Computed values

NbTaCSi (P4/mmm) / MACE-MPA-0 (machine-learned potential) / formation enthalpy 0.00 eV/atom
Co3Si (#194), in the ferromagnetic phase / DFT (r2SCAN) (remark: doubtful: it includes the strain energy of another functional's geometry) / formation enthalpy -0.16 eV/atom
SrSbBr (#43) / PET-MAD-S 1.6 (machine-learned potential) / formation enthalpy -1.11 eV/atom
GeSb2Se4 (#119) / MACE-MPA-0 (machine-learned potential) / formation enthalpy -0.16 eV/atom
Cs2AgScCl6 (#123) / DFT (PBEsol) / formation enthalpy -1.79 eV/atom
Ge3S2Te (#139) / DFT (PBE) / formation enthalpy -0.10 eV/atom
SrPtSb (#187) / PET-MAD-S 1.6 (machine-learned potential) / formation enthalpy -1.08 eV/atom
Li4I3Cl (#221) / DFT (PBE) / formation enthalpy -1.40 eV/atom